First-principles data

## hexagonal LiPd(0001) on top of hexagonal Ru(0001), coincidence cell 3
r2SCAN+rVV10 results
work of separation: 3.86 J/m²
shortest distance across: 2.76 Å
contact potential: 0.100 eV

## I-42d CuAlTe2(110) on I-42d CuInSe2(110)
r2SCAN+rVV10 results
work of separation: 1.09 J/m²
shortest distance across: 2.38 Å
interface dipole: -0.0502 eV